Crystal & Symmetry & Functional & Result \\
\hline
Ti₄Ru₂NiPtBi₄ & I4̄, #82 & DFT-PBEsol & effective mass of electrons 1.07 m₀ \\
LaInZnTeSe₂ & Pm, #6 & MACE-MPA-0 (machine-learned potential) & Voigt–Reuss–Hill shear modulus 11.83 GPa; Young's modulus (Voigt–Reuss–Hill average) 29.09 GPa; highest Γ-point phonon frequency of the simulation cell 186.8 cm-1; formation energy referenced to the P21/m phases of LaInZnTe₃ and LaInZnSe₃ -2.917 meV per atom; ν_VRH 0.229; v_L (polycrystal) 2.576 km s⁻¹ \\